According to r2SCAN+rVV10, the (001) surface of ZnIn2SnSb4 (I-42m) (ending in half a plane of In over 2 Sb) has a surface formation energy of 0.74 J/m². According to hybrid DFT (HSE06), the C-P pair (C$_{i}$–P$_{Si}$) in diamond cubic Si has a pairing energy ((P$_{Si}$-C$_{i}$) (q = +1) from P$_{Si}$ (q = +1) + C$_{i}$ (q = 0), positive = bound) of 0.29 eV, a pairing energy ((P$_{Si}$-C$_{i}$) (q = 0) from P$_{Si}$ (q = +1) + C$_{i}$ (q = -1), positive = bound) of 1.04 eV and a pairing energy ((P$_{Si}$-C$_{i}$) (q = -1) from P$_{Si}$ (q = +1) + C$_{i}$ (q = -1) + e⁻, positive = bound) of 1.47 eV.